DFT results

Nb_i in a-SiCN:H ([H] = 39 at.%), total cell charge 0, mean over cells of the lowest-energy site by r²SCAN (remark: this method missed its lab check; the glass is a bond-switching model) -> shortest Nb–X distance (X = any atom) 1.89 Å